At the DFT (r2SCAN) level, AcKCl4 in R-3m, rhombohedral shows a volume of 31.7 Å³ per atom.